Simulation summary

cubic CsFe2F6 / GGA-PBE / formation energy: -2.34 eV/atom